{"compound": "tetragonal Cd5 S2 Se3", "space_group": "I4/mmm", "method": "DFT-PBEsol", "DOS within ~0.2 eV of E_F [states/eV per atom]": 0.212}